Q: What does HSE06 give for the rhombohedral Ba₂La₂ZnW₂O₁₂(0001) surface (R3̄) (outermost layer Ba, subsurface 3 O, from the bulk band edges)?
A: The electron affinity is 0.6 eV.